Computed values

When a neutral Ga-on-In antisite defect (site 1 of 4) in In4Ga2P3As3 (Pm) (24-atom supercell, referenced to the pure elements) is calculated with r2SCAN, the E_f is -0.17 eV.